At the one-shot HSE06 on r2SCAN+rVV10 orbitals and geometries level, a freestanding Hf0.5Zr0.5O2 membrane with (101) faces and 2 cation layers, derived from the tetragonal P42/nmc polymorph (indexing cell 3.6 × 3.6 × 5.2 Å, alternate-plane Hf/Zr order, substitution per face: 4 × (2 F for one O) per 45 Å²) (remark: not checked against measurements; the film left that phase as it relaxed, and what it became depends on the search; the phase may yet survive in DFT) shows an excess energy per surface area (mean of both faces, relative to the crystal and free HF and H2O at 0 K) of -1.158 J/m², an energy relative to the bulk monoclinic (P21/c) phase and free HF and H2O at 0 K of -688.8 meV per cation and an energy change from the bare film (per O replaced by 2 F, taking up HF and giving off H2O, negative if favorable) of -1.605 eV.